| Compound | Case | Method | Mean density of states in a window of roughly ±0.4 eV centred on EF [states/eV per atom] |
|---|---|---|---|
| alpha-titanium | point defect Hf_Ti, 4.17% Hf-doped | PBEsol | 1.186 |